Computed values

Compound	Method	Static refractive index n(0)	Electronic dielectric constant	Index of refraction at 589 nm	Abbe value	E_onset (direct absorption, α = 1/μm) [eV]	Calculated absorption threshold measured from the band-gap energy [eV]
cubic perovskite AgNiF3	r2SCAN+U shifted to the HSE06 gap	1.68	2.83	1.71	41	4.31	0.70